* metathesis reaction Sn(CH$_3$)$_4$ + AlH$_3$ → SnH(CH$_3$)$_3$ + AlH$_2$(CH$_3$) in the gas phase: CCSD(T)//ωB97X-D3(BJ) (remark: not checked against measurements; its basis overbinds saddles with such heavy atoms, so the barrier is probably too low) activation enthalpy ΔH‡ at 298 K for the singlet pathway from isolated reactants 23.6 kJ mol⁻¹
* gas-phase reaction Si(CH3)2(N(CH3)2)2 + cyclo[OSiH2OSiH2] → Si(CH3)2(N(CH3)2)(OSiH2OSiH2N(CH3)2), second reactant: a molecular model of a siloxane ring of two Si; surface modeled: silica: PBE0-D3(BJ)//ωB97X-D3(BJ) (remark: not checked against measurements) activation enthalpy ΔH‡ at 298 K for the singlet pathway from isolated reactants 7.0 kJ mol⁻¹
* gas-phase reaction CH3CH2NHCH3 → CH3NH2 + C2H4: rev-vdW-DF2//PBE0-D3(BJ) (remark: the same calculation in ωB97M-V missed its lab check on main-group barriers) enthalpy of activation at 298 K for a single step 249.7 kJ mol⁻¹
* gas-phase ligand exchange Cu(acac)2 + SiH2Cl2 → CuH(acac) + SiHCl2OC(CH3)(CHC(CH3)(O)), acac: acetylacetonate: ωB97M-V//ωB97X-D3(BJ) (remark: not checked against measurements; the saddle lies below the separated products) activation enthalpy ΔH‡ at 298 K for the doublet pathway from isolated reactants 44.8 kJ mol⁻¹